First-principles data

Cu3Pt2 (space group Pm), neutral Cu monovacancy (VCu) (site 5 of 6), Cu-rich environment, 30 atoms per supercell / PBEsol / E_form: 1.48 eV
AuAg5 (space group P-62m), Pd substituting for Ag (next to 9 Ag and 3 Au), 1 in 30 / r2SCAN (remark: doubtful) / energy of substitution: -0.33 eV
MoTa7 (space group P2/m), Nb-on-Ta substitution (NbTa) (site 2 of 4), 1 in every 28 substituted / r2SCAN+SOC / mean density of states in a window of roughly ±0.4 eV centred on E_F: 1.170 states/eV per atom
InIr2O6 (space group P-31m), neutral He in an interstitial position (He_i), 27-atom supercell, referenced to the pure elements / r2SCAN / E_form: 1.24 eV
(100) Pd2Si surface (space group P4/nmm), 3.7-Å-thick slab / SevenNet-l3i5 (machine-learned potential) / γ_surf: 1.02 J m-2
GaO8RuSr4 (space group Cmmm), neutral Sr monovacancy (VSr) (site 2 of 2), 28-atom supercell, referenced to the pure elements / HSE06 (remark: not the ground state; doubtful: it includes the strain energy of another functional's geometry) / E_form: 8.76 eV
(001) Au2NiZn2 surface (space group C2/m), 10.6-Å-thick slab / PBEsol / γ_surf: 0.95 J m-2
Ga5In3S4Se4 (space group P1), neutral O in an interstitial position (O_i), 32-atom supercell, referenced to the pure elements / rVV10 / E_form: -1.71 eV
Rh7Pd (space group Fm-3m), Au substituting for Pd, 1 in 4 / PBEsol / mean density of states in a window of roughly ±0.4 eV centred on E_F: 1.519 states/eV per atom
(100) Sb5ScY4 surface (space group I4/m), 14.4-Å-thick slab / r2SCAN / E_vac − E_F: 4.11 eV
AsMnORh (space group P4/nmm) / PBEsol+DMFT / largest paramagnetic-state d-shell local moment at long times: 4.662 Bohr magnetons / largest unscreened (instantaneous) d-shell local moment: 4.697 Bohr magnetons
Ca2CuPt3 (space group R-3m), neutral Cu-on-Ca antisite (CuCa), 24 atoms per supercell / PBEsol / mean density of states in a window of roughly ±0.4 eV centred on E_F: 0.479 states/eV per atom